Computed values

According to r²SCAN, the complex formed by F replacing O and La replacing Hf in baddeleyite-type HfO2 (energetically preferred configuration in each charge state) (remark: not checked against measurements) has a relaxation volume (charge -2, Fermi level at the valence band top) of 16.6 Å³, a relaxation volume (charge -2, Fermi level at the conduction band bottom) of 14.9 Å³, a slope of the formation energy with tensile biaxial strain in the (001) plane (charge -2, Fermi level at the valence band top) of -214 meV/% and a slope of the formation energy with tensile strain under uniaxial stress along [100] (charge -2, Fermi level at the valence band top) of -111 meV/%. According to DD-r2SCAN, the complex formed by C replacing O and Ge replacing Al in α-Al2O3 (energetically preferred configuration in each charge state) (remark: not checked against measurements) has a relaxation volume (charge 0) of 6.7 Å³. According to r²SCAN, Hf on In's site next to a vacancy of In in bixbyite In2O3 (space group Ia-3) (in its lowest form at each charge) (remark: not checked against measurements) has a relaxation volume (charge -2, Fermi level at the valence band top) of 3.8 Å³, a relaxation volume (charge -2, Fermi level at the conduction band bottom) of -7.0 Å³, a slope of the formation energy with tensile biaxial strain in the (001) plane (charge -2, Fermi level at the valence band top, minimum over orientations) of -63 meV/%, a slope of the formation energy with tensile biaxial strain in the (001) plane (charge -2, Fermi level at the valence band top, maximum over orientations) of -27 meV/%, a slope of the formation energy with tensile strain under uniaxial stress along [110] (charge -2, Fermi level at the valence band top, minimum over orientations) of -44 meV/% and a slope of the formation energy with tensile strain under uniaxial stress along [110] (charge -2, Fermi level at the valence band top, maximum over orientations) of 19 meV/%. At the HSE level, Sb on Ga's site in zinc-blende GaP (space group F-43m) (in its lowest form at each charge) (remark: not checked against measurements) shows a relaxation volume (charge 0) of 18.0 Å³, a slope of the formation energy with tensile biaxial strain in the (001) plane (charge 0) of -113 meV/% and a slope of the formation energy with tensile strain under uniaxial stress along [110] (charge 0) of -55 meV/%. According to DD-r2SCAN, the complex formed by an Au substitutional and interstitial O in diamond cubic Si (energetically preferred configuration in each charge state) has a relaxation volume (charge 0) of 13.4 Å³, a slope of the formation energy with tensile biaxial strain in the (001) plane (charge 0, minimum over orientations) of -164 meV/%, a slope of the formation energy with tensile biaxial strain in the (001) plane (charge 0, maximum over orientations) of 13 meV/%, a slope of the formation energy with tensile strain under uniaxial stress along [110] (charge 0, minimum over orientations) of -143 meV/% and a slope of the formation energy with tensile strain under uniaxial stress along [110] (charge 0, maximum over orientations) of 8 meV/%. According to DD-r2SCAN, Mg on Si's site next to Mg on Si's site in 4H-SiC (space group P63mc) (in its lowest form at each charge) (remark: the spin is unsure; not checked against measurements) has a relaxation volume (charge -1, Fermi level at the valence band top) of 15.2 Å³, a relaxation volume (charge -1, Fermi level at the conduction band bottom) of 14.7 Å³, a slope of the formation energy with tensile biaxial strain in the (001) plane (charge -1, Fermi level at the valence band top) of -394 meV/%, a slope of the formation energy with tensile strain under uniaxial stress along [100] (charge -1, Fermi level at the valence band top, minimum over orientations) of -178 meV/% and a slope of the formation energy with tensile strain under uniaxial stress along [100] (charge -1, Fermi level at the valence band top, maximum over orientations) of -137 meV/%. At the HSE level, the complex formed by Fe replacing Ga and Ge replacing Ga in monoclinic Ga2O3 (energetically preferred configuration in each charge state) (remark: the pair may not be bound; not checked against measurements) shows a relaxation volume (charge +2, Fermi level at the valence band top) of -1.5 Å³ and a relaxation volume (charge +2, Fermi level at the conduction band bottom) of 13.3 Å³. According to r²SCAN, interstitial B (B_i) diffusion in ZrSi2 (space group Cmcm) (B substitutional on a Si site by kick-out in the ground state, highest saddle of [001] migration, B coordinated by 2 Si, host Si atoms off their lattice sites) (remark: rough, from a coarse k-mesh) has a relaxation volume of 8.0 Å³.